First-principles data

DFT-r2SCAN gives a (11-20) slab of Ba-Pd-Ga compound BaPd2Ga (R-3m, rhombohedral) (8.8 Å slab) a mean nearest-neighbor separation of 2.710 Å, a slab thickness between the outermost nuclei of 7.122 Å and a minimum atomic pair distance r_min of 2.525 Å.
DFT-r2SCAN predicts that the beta-TiCu4 (0 0 1) surface (19.2 Å slab) has a mean nearest-neighbor separation of 2.507 Å, a slab thickness between the outermost nuclei of 17.88 Å and a minimum atomic pair distance r_min of 2.444 Å.